Calculated properties

Crystal, Functional, Remark, Activation barrier from the adsorbed reactant [eV], Energy of the transition state relative to the gas-phase reactant [eV]
reaction Mo(CH2CHCH2)Cp(CO)2* → Mo(CH2CCH2)Cp(CO)2* + H* on Mo(321), rev-vdW-DF2, "this method missed its lab check; the barrier may be too low, as DFT didn't follow the whole path; the barrier may be far too high, as the path may not begin at the reactant's lowest pose", 0.78, -4.90